First-principles data

HSE06 predicts that interstitial Ar in Si2CN4 (space group Aea2) has a shortest Ar–C bond length, q = 0 of 2.70 Å, a shortest Ar–N bond length, q = -2 of 2.83 Å and a shortest Ar–C bond length, q = -4 of 2.83 Å.